First-principles data

Formula	System	Functional	Remark	Local s spin magnetization inside the PAW sphere [electrons]	Atomic p spin population (PAW sphere) [electrons]
a-InGaZnO4	O atom (neighbours Ga at 1.81 Å (which has 4 O), In at 2.17 Å (5 O), In at 2.21 Å (6 O); 3.6 Å from the defect) at an O vacancy with one H 4.1 Å away (charge 0; as H on metal; the missing O was bonded to 2 In, 1 Ga and 1 Zn; the metals nearest to the vacant site are In at 1.9 Å, In at 2.1 Å, Zn at 2.2 Å, Ga at 3.3 Å and Ga at 3.4 Å)	DFT-r2SCAN	a learned potential made the glass; it may ionize in a larger cell; this form is never the stable one in HSE06	0.007	0.055